Sc6RuTe2 in P-62m, -2.25% uniaxial strain along [1-100]; r²SCAN (remark: doubtful: the cells may differ in a second way, such as a distortion that only some of them made, so their differences needn't come from the stated change); DOS within ~0.2 eV of E_F: 0.869 states/eV per atom